First-principles data

We ran r2SCAN on V_O with added N near the a-Al2O3/a-In3GaZn2O8 interface (depth in a-In3GaZn2O8 = 0.4 Å, relative to interface 1) (remark: one site in one model; one charge is only metastable; the glass itself may hold the carrier; the same calculation in HSE06 missed its lab check) and found that its Et − Ev (0/-1), a-In3GaZn2O8 is 1.48 eV.

We ran HSE06 on oxygen vacancy (V_O) close to the interface between amorphous HfO2 and amorphous In3GaZn2O8 (distance to interface 1 = 0.4 Å, in a-HfO2, nearest neighbors 2 × Hf, 1 × In, 1 × Zn) (remark: one site in one model; includes a wider rearrangement of the stack; not converged with the cell's size; a lower structure may be missing; this method missed its lab check) and found that its Et − Ev (+2/0), a-In3GaZn2O8 is 2.09 eV, its (+2/0) charge transition level below the CBM of amorphous In3GaZn2O8 is 0.17 eV, its Et − Ev (+2/0), a-HfO2 is 2.51 eV and its (+2/0) charge transition level below the CBM of amorphous HfO2 is 3.04 eV.